Calculated properties

r2SCAN+rVV10 predicts that In_4 cluster on the clean GaAs(110) surface (lowest flat-lying form) (remark: the flat form isn't level) has a min. d(In–In), intracluster of 2.99 angstrom, a d$_{min}$ to surface Ga of 2.79 angstrom, an overall charge state of the cluster from Bader charge analysis of 1.16 e, a μ$_{spin}$(cluster), Hirshfeld of 0.0 μB and a cluster–substrate binding energy excluding the relaxation of the detached cluster (positive = bound) of 5.27 eV.